DFT results

## surface-fluorinated monoclinic HfO<sub>2</sub>(-111) (F areal density 18.3 nm⁻²), one impact of a neutral 25 eV F atom, incident along the normal, on a line that passes 1.14 Å from F 1.0 Å above the top and 1.30 Å from Hf 0.5 Å below the top, slab at 0 K
r2SCAN molecular dynamics results
remark: one trajectory, not a mean
max. recoil KE of any F slab atom: 4.02 eV